Computed values

Task: estimate the HSE06 on r²SCAN geometries result for an O atom (bonded to 2 Ga and 1 Zn at 1.82 to 2.14 Å) in amorphous InGaZnO4 of low density (5.24 g/cm³) (defect-free, quenched sample 3) (remark: such values missed their lab check; a learned potential made the glass).
Answer: ¹⁷O NMR quadrupolar coupling parameter C_Q -5.96 MHz

Task: estimate the transition-state theory on rev-vdW-DF2//r²SCAN+rVV10 result for the reaction Ru(tmm)(CO)3 → Ru(tmm)(CO)2* + CO (Ru(tmm)(CO)3 = tricarbonyl(trimethylenemethane)ruthenium) at a full inhibitor layer of methanesulfonic acid (bound by MeSO3H + OH* → CH3SO3* + H2O; 3.4 per nm²), less one molecule per cell, on a-SiO2 with a surface OH coverage of 4.1 per nm² (1.45 nm² cell, gas at 10 Pa) (remark: not checked against measurements; a product has no bond to the surface, and might desorb; one patch of a glass that a learned potential made; the slab has a lower form; with estimated vibrations).
Answer: log10 k_r (reverse reaction, k_r in s⁻¹) at 250 °C 11.9, −k_B d ln k_des/d(1/T) of the gaseous product at 250 °C 0.24 eV and log10[k_des(product) (s⁻¹)] at 250 °C 12.8